DFT results

## eta-manganese(II) nitride
r²SCAN results
bulk modulus B: 138 GPa

## GaGeTe3 [P-31m]
r²SCAN+rVV10 results
bulk modulus B: 29 GPa